First-principles data

* Mn4 Pb1 Se2 Te3 (I-4m2), on the lattice of PbCd4Se2Te3: PBEsol+DMFT maximum long-time d-shell magnetic moment in the paramagnetic phase 4.853 Bohr magnetons, maximum equal-time d-shell moment 4.868 Bohr magnetons
* Al1 O3 Ti1 (Pnma): PBEsol+DMFT maximum long-time d-shell magnetic moment in the paramagnetic phase 0.970 Bohr magnetons, maximum equal-time d-shell moment 1.319 Bohr magnetons
* Co2 Fe1 Pt3 (Cm): PBEsol+DMFT maximum long-time d-shell magnetic moment in the paramagnetic phase 2.442 Bohr magnetons, maximum equal-time d-shell moment 2.734 Bohr magnetons
* Mn2Zr2CSi2 (I4/mmm): PBEsol+DMFT maximum long-time d-shell magnetic moment in the paramagnetic phase 0.821 Bohr magnetons, maximum equal-time d-shell moment 2.026 Bohr magnetons, m*/m_band 2.014
* Ag1 Ni8 (I4/mmm): PBEsol+DMFT maximum long-time d-shell magnetic moment in the paramagnetic phase 0.349 Bohr magnetons, maximum equal-time d-shell moment 1.034 Bohr magnetons, m*/m_band 2.389
* chromium mononitride (I4/mmm), -3% uniaxial strain along [100], other dimensions held: PBEsol+DMFT maximum long-time d-shell magnetic moment in the paramagnetic phase 2.602 Bohr magnetons, maximum equal-time d-shell moment 2.870 Bohr magnetons
* Co1 Fe10 Mn1 (P-1): PBEsol+DMFT maximum long-time d-shell magnetic moment in the paramagnetic phase 2.405 Bohr magnetons, maximum equal-time d-shell moment 2.960 Bohr magnetons
* Al3 Ni4 (I4/mmm): PBEsol+DMFT maximum long-time d-shell magnetic moment in the paramagnetic phase 0.078 Bohr magnetons, maximum equal-time d-shell moment 0.962 Bohr magnetons, m*/m_band 1.293
* Fe1 I1 S2 (C2/m), +4.5% biaxial strain in the (001) plane: PBEsol+DMFT maximum long-time d-shell magnetic moment in the paramagnetic phase 0.789 Bohr magnetons, maximum equal-time d-shell moment 1.747 Bohr magnetons, m*/m_band 1.856
* Co1 In1 Mn2 (F-43m), +3.6% biaxial strain in the (001) plane, other dimensions held: PBEsol+DMFT maximum long-time d-shell magnetic moment in the paramagnetic phase 3.501 Bohr magnetons, maximum equal-time d-shell moment 3.671 Bohr magnetons
* Al2 Co3 Cu1 (P4/mmm), on the lattice of TiCo3Al2: PBEsol+DMFT maximum long-time d-shell magnetic moment in the paramagnetic phase 0.430 Bohr magnetons, maximum equal-time d-shell moment 1.452 Bohr magnetons, m*/m_band 1.747
* CaPdO3 (P63mc): PBEsol+DMFT maximum long-time d-shell magnetic moment in the paramagnetic phase 0.022 Bohr magnetons, maximum equal-time d-shell moment 1.104 Bohr magnetons